Simulation summary

crystal & symmetry & case & functional & theoretical band gap [eV] \\
\hline
intermetallic Mg3Sc4Ti & P4/mmm, No. 123 & - & HISS & 0.00 \\
F1 O2 V1 & Imma, No. 74 & keeping the TaO2F lattice & HISS & 1.46 \\
intermetallic HfZrAg10 & I4/mmm, No. 139 & - & r2SCAN meta-GGA & 0.00 \\
Be3 Mg2 S4 Se1 & Imm2, No. 44 & - & HSE06 hybrid DFT & 3.41 \\
Ba1 I1 Te1 & Immm, No. 71 & - & sX-LDA & 1.26 \\
NaBe4As3 & P4/mmm & - & r2SCAN meta-GGA & 0.56 \\
As3 In4 N1 & R3m, No. 160 & (0001) biaxial strain, ε = -2.4% & r2SCAN meta-GGA & 0.00 \\
Na1 Se1 Te1 Y1 & I212121, No. 24 & (001)-plane biaxial strain: +1.6%, cell clamped out of plane & TASK & 3.38 \\
Ge1 I6 Tl1 Y1 & P312, No. 149 & - & DFT (PBEsol) & 2.53 \\
Bi3ScS3Te3 & Pm & - & PBEsol0 & 2.01 \\
Al6 As1 P2 Sb3 & P3m1, No. 156 & keeping the Ga6P2AsSb3 lattice & HISS+SOC & 0.89 \\
BeZnCdS2Se & P21 & - & DFT-LDA & 2.08 \\